Crystal, Space group, System, Theory, Density of states within about 0.2 eV of the Fermi level [states/eV per atom]
AlLaMgY, "F-43m, no. 216", "(110) slab, d_slab = 7.9 Å", DFT-PBEsol, 0.928